KCdSbCl6 [P312], -3% biaxial strain in the (0001) plane / LDA / ⟨ε∞⟩ 3.321 / polarization-averaged long-wavelength refractive index 1.822 / ne − no -0.197
C4O6 [P21/c] / r2SCAN+D3(BJ) / volume per atom 11 Å³/atom